DFT results

r2SCAN on HSE06 geometries gives silicon substituting for yttrium in C-type yttrium(III) oxide (charge +2, spin 1/2, on the Y site with 6 O at a mean 2.28 Å, about C1 symmetry, nucleus: Y with 6 O at 2.21 to 2.48 Å, 2.23 Å from the atom with the most spin) a N↑ − N↓ in the atom's Voronoi cell of -0.014 electrons.